Compound & Space group & System & Method & Remark & Minimum Na–Si interatomic distance in charge state -1 [Å] & Δr(Na) from the lattice site, q = -1 [Å] & Minimum Na–Si interatomic distance in charge state -2 [Å] & Δr(Na) from the lattice site, q = -2 [Å] \\
\hline
tetragonal GeSi$_3$ & P$\bar{4}$m2, tetragonal & sodium-on-germanium substitution, an ordered alloy & r2SCAN meta-GGA & this charge state isn't settled & 2.73 & 1.02 & 2.73 & 1.02 \\